Simulation summary

thorium gold silicide (ThAuSi) (P-6m2) by r²SCAN (remark: metallic, and in good metals electrons carry most of the heat) → B/G ratio 1.96, longitudinal sound velocity vL 4.37 km/s, transverse sound velocity 2.41 km/s, mean sound speed 2.68 km/s, Debye temperature TD 284 K, κ_min 0.65 W/(m·K)